formula	space group	method	remark	energy of mixing from AuCu6Ga and AgCu6Ga in the P-6m2 structure [meV/atom]
AgAuCu12Ga2	Imm2	r2SCAN	doubtful: it includes the strain energy of another functional's geometry	-0.039